{"formula": "zirconium trifluoride", "sg": "Pm3̄m", "xc": "PBE", "net magnetic moment [μB per atom]": 0.2}